DFT results

HSE06 gives AlI2Br (Cmc21) a computed smallest direct band-gap energy Eg,dir of 4.26 eV.
r2SCAN gives Ca2AgAl3 (R-3m) a magnetic moment of 0.0 μB/atom.